Calculated properties

NiTlSe in C2/m was studied in PET-OMat-S (machine-learned potential), where its shear modulus (Hill average) equals 5.84 GPa, its Young's modulus (Hill average) equals 16.24 GPa, its Poisson's ratio (Hill average) equals 0.390, its longitudinal speed of sound in a polycrystal equals 1.994 km/s, its transverse speed of sound in a polycrystal equals 0.846 km/s and its elastic Debye temperature equals 99.86 K.
monoclinic Pb2HgSe2Te in Cm, monoclinic was studied in PET-MAD-S 1.6 (machine-learned potential), where its shear modulus (Hill average) equals 11.64 GPa, its Young's modulus (Hill average) equals 29.53 GPa, its Poisson's ratio (Hill average) equals 0.269, its longitudinal speed of sound in a polycrystal equals 2.167 km/s, its transverse speed of sound in a polycrystal equals 1.218 km/s and its elastic Debye temperature equals 127.4 K.
rhombohedral HgCl2 in R-3m, rhombohedral was studied in optB88-vdW, where its shear modulus (Hill average) equals 9.37 GPa, its Young's modulus (Hill average) equals 24.94 GPa, its elastic constant C11 equals 49.57 GPa, its elastic constant C12 equals 24.44 GPa and its elastic constant C13 equals 15.07 GPa.
In4SnC2Se in P-6m2 was studied in PET-OMat-S (machine-learned potential), where its shear modulus (Hill average) equals 32.37 GPa, its Young's modulus (Hill average) equals 84.06 GPa, its elastic constant C11 equals 130.0 GPa, its elastic constant C12 equals 45.91 GPa, its elastic constant C13 equals 36.70 GPa and its elastic constant C33 equals 127.5 GPa.
hexagonal Cr2GeN in P6_3/mmc, hexagonal was studied in MACE-MPA-0 (machine-learned potential), where its shear modulus (Hill average) equals 66.50 GPa, its Young's modulus (Hill average) equals 170.0 GPa, its elastic constant C11 equals 205.4 GPa, its elastic constant C12 equals 61.45 GPa, its elastic constant C13 equals 72.70 GPa and its elastic constant C33 equals 364.9 GPa.
orthorhombic NbPt in Pnma, orthorhombic (in the NbCo lattice) was studied in PET-OMat-S (machine-learned potential), where its shear modulus (Hill average) equals 122.8 GPa, its Young's modulus (Hill average) equals 338.6 GPa, its Poisson's ratio (Hill average) equals 0.378, its longitudinal speed of sound in a polycrystal equals 6.121 km/s, its transverse speed of sound in a polycrystal equals 2.709 km/s and its elastic Debye temperature equals 375.2 K.
tetragonal BaCdBiH in P4/nmm, tetragonal was studied in SevenNet-l3i5 (machine-learned potential), where its shear modulus (Hill average) equals 6.44 GPa, its Young's modulus (Hill average) equals 18.13 GPa, its elastic constant C11 equals 57.73 GPa, its elastic constant C12 equals 31.24 GPa, its elastic constant C13 equals 26.35 GPa and its elastic constant C33 equals 31.46 GPa.
trigonal Cd3STe2 in P3m1, trigonal was studied in GAM, where its shear modulus (Hill average) equals 13.18 GPa, its Young's modulus (Hill average) equals 34.96 GPa, its elastic constant C11 equals 51.16 GPa, its elastic constant C12 equals 26.37 GPa and its elastic constant C13 equals 21.12 GPa.
La4Ga3FeO12 in P-1 was studied in PET-OMat-S (machine-learned potential), where its shear modulus (Hill average) equals 74.51 GPa, its Young's modulus (Hill average) equals 192.6 GPa, its Poisson's ratio (Hill average) equals 0.293, its longitudinal speed of sound in a polycrystal equals 6.110 km/s, its transverse speed of sound in a polycrystal equals 3.308 km/s and its elastic Debye temperature equals 475.5 K.
hexagonal LaAu5 in P6/mmm, hexagonal (in the PuAu5 lattice) was studied in PET-OMat-S (machine-learned potential), where its shear modulus (Hill average) equals 23.19 GPa, its Young's modulus (Hill average) equals 65.31 GPa, its elastic constant C11 equals 170.2 GPa, its elastic constant C12 equals 110.6 GPa, its elastic constant C13 equals 85.18 GPa and its elastic constant C33 equals 164.2 GPa.
Ti2SiMoC4 in P3m1 was studied in MACE-MPA-0 (machine-learned potential), where its shear modulus (Hill average) equals 64.68 GPa, its Young's modulus (Hill average) equals 172.1 GPa, its elastic constant C11 equals 265.8 GPa, its elastic constant C12 equals 122.5 GPa, its elastic constant C13 equals 116.5 GPa and its elastic constant C33 equals 281.6 GPa.
orthorhombic ZrHfSiGe in Pmmm, orthorhombic was studied in MACE-MPA-0 (machine-learned potential), where its shear modulus (Hill average) equals 40.16 GPa, its Young's modulus (Hill average) equals 109.7 GPa, its Poisson's ratio (Hill average) equals 0.366, its longitudinal speed of sound in a polycrystal equals 4.809 km/s, its transverse speed of sound in a polycrystal equals 2.209 km/s and its elastic Debye temperature equals 279.3 K.
orthorhombic LiCN in Pnma, orthorhombic was studied in DFT-PBEsol, where its shear modulus (Hill average) equals 3.91 GPa, its Young's modulus (Hill average) equals 10.10 GPa, its transverse speed of sound in a polycrystal equals 1.930 km/s and its elastic Debye temperature equals 247.5 K.
triclinic Pb4H6Cl10Si4 in P-1, triclinic was studied in rVV10, where its shear modulus (Hill average) equals 4.81 GPa, its Young's modulus (Hill average) equals 12.30 GPa and its Poisson's ratio (Hill average) equals 0.279.
Within MACE-MPA-0 (machine-learned potential), Ca3MgW4O16 in C2 is found to have a shear modulus (Hill average) of 41.42 GPa, a Young's modulus (Hill average) of 108.4 GPa, a Poisson's ratio (Hill average) of 0.308, a longitudinal speed of sound in a polycrystal of 4.995 km/s, a transverse speed of sound in a polycrystal of 2.629 km/s and an elastic Debye temperature of 371.1 K.
Within MACE-MPA-0 (machine-learned potential), hexagonal CsNbCl3 in P6_3/mmc, hexagonal (remark: doubtful: it relaxed to a cell whose proportions differ from the given one's by over 8%) is found to have a shear modulus (Hill average) of 6.56 GPa, a Young's modulus (Hill average) of 17.12 GPa, an elastic constant C11 of 21.06 GPa, an elastic constant C12 of 11.01 GPa, an elastic constant C13 of 8.99 GPa and an elastic constant C33 of 32.29 GPa.
NbCo2Pt in P4/mmm was studied in SevenNet-0 (machine-learned potential), where its shear modulus (Hill average) equals 52.15 GPa, its Young's modulus (Hill average) equals 143.7 GPa, its elastic constant C11 equals 310.7 GPa, its elastic constant C12 equals 217.2 GPa, its elastic constant C13 equals 142.0 GPa and its elastic constant C33 equals 213.2 GPa.
Sc3Ru2Ga in P4/mmm was studied in MACE-MPA-0 (machine-learned potential), where its shear modulus (Hill average) equals 59.72 GPa, its Young's modulus (Hill average) equals 151.5 GPa, its elastic constant C11 equals 215.0 GPa, its elastic constant C12 equals 66.61 GPa, its elastic constant C13 equals 66.95 GPa and its elastic constant C33 equals 159.7 GPa.
H4NI in P4/nmm was studied in DFT (LDA), where its shear modulus (Hill average) equals 9.05 GPa, its Young's modulus (Hill average) equals 22.54 GPa, its elastic constant C11 equals 28.40 GPa, its elastic constant C12 equals 15.75 GPa and its elastic constant C13 equals 6.03 GPa.
trigonal Pb3SSe2 in P-3m1, trigonal was studied in PET-MAD-S 1.6 (machine-learned potential), where its shear modulus (Hill average) equals 23.85 GPa, its Young's modulus (Hill average) equals 61.80 GPa, its elastic constant C11 equals 81.08 GPa, its elastic constant C12 equals 29.15 GPa, its elastic constant C13 equals 41.02 GPa and its elastic constant C33 equals 68.25 GPa.
Within MACE-MPA-0 (machine-learned potential), cubic Bi2Si2O7 in Fd-3m, cubic is found to have a shear modulus (Hill average) of 86.30 GPa, a Young's modulus (Hill average) of 228.6 GPa, an elastic constant C11 of 340.0 GPa, an elastic constant C12 of 155.8 GPa, an elastic constant C44 of 82.64 GPa and a Poisson's ratio (Hill average) of 0.325.
Within PET-MAD-S 1.6 (machine-learned potential), trigonal ZrTaSiSn in P3m1, trigonal is found to have a shear modulus (Hill average) of 53.17 GPa, a Young's modulus (Hill average) of 139.1 GPa, an elastic constant C11 of 152.1 GPa, an elastic constant C12 of 91.35 GPa, an elastic constant C13 of 109.9 GPa and an elastic constant C33 of 167.7 GPa.
NbRu2Mg in Fm-3m was studied in PET-OMat-S (machine-learned potential), where its shear modulus (Hill average) equals 68.35 GPa, its Young's modulus (Hill average) equals 182.5 GPa, its elastic constant C11 equals 267.2 GPa, its elastic constant C12 equals 142.8 GPa, its elastic constant C44 equals 72.78 GPa and its Poisson's ratio (Hill average) equals 0.335.
KAuCdSe2 in P2/c was studied in PET-MAD-S 1.6 (machine-learned potential), where its shear modulus (Hill average) equals 8.82 GPa, its Young's modulus (Hill average) equals 23.27 GPa, its Poisson's ratio (Hill average) equals 0.320, its longitudinal speed of sound in a polycrystal equals 2.389 km/s, its transverse speed of sound in a polycrystal equals 1.229 km/s and its elastic Debye temperature equals 133.7 K.